a learned potential, on a structure that it relaxed and DFT didn't predicts that TiV2N (space group P4/nmm) (partner: MgO(001), face: (0 0 1)) has a MLIP work of adhesion to MgO(001) (MLIP-relaxed structure, no DFT relaxation) of 2.34 J/m2, a ratio of work of adhesion to work of cohesion for the interface with MgO(001) (relaxed and evaluated with a machine-learning interatomic potential, without DFT relaxation) of 0.53 and a γ_int with MgO(001) (MLIP energy and relaxed geometry, no DFT relaxation) of 1.05 J/m2.